Task: estimate the r2SCAN+rVV10 result for Al(001) on a wurtzite-type BeO(10−10) substrate (remark: this method failed a lab check: a work of adhesion's change between two substrates).
Answer: interfacial work of separation 0.47 J m⁻², adhesion work (no more than twice the surface energy of the metal) 0.47 J m⁻² and equilibrium wetting angle θeq 127 deg